Computed values

PdCuAu6 in I4/mmm, no. 139; PBEsol+DMFT; largest lasting moment of a d shell in the paramagnet: 0.000 μB; largest instantaneous moment of a d shell: 0.611 μB; mass enhancement of the quasiparticles: 1.006
Ti2PtS4Se2 in Cm, no. 8; HSE06+D3(BJ); calculated smallest direct gap: 0.985 eV
Ti4FeRh in P4/mmm, no. 123; OFR2; volume: 14.4 Å³ per atom
CoPd2PtGe8 in C2, no. 5; DFT (LDA) (remark: doubtful: it includes the strain energy of another functional's geometry); formation energy: -0.25 eV per atom